Simulation summary

According to r2SCAN+rVV10, a surface Zn atom (bonded to 4 O; 1.3 Å below the adsorbate-free surface's top heavy atom) beside intact adsorbed trisilylamine on hydroxylated wurtzite ZnO(0001) (5.6 bridging OH/nm²) (adsorbed at an areal density of 0.92/nm²) (remark: the slab has an unscreened polarization field; at best metastable, as a reacted form is lower; a bond of the surface opens) has a shortest Zn-O bond distance of 1.95 Å and a largest bonded Zn–O distance of 2.01 Å.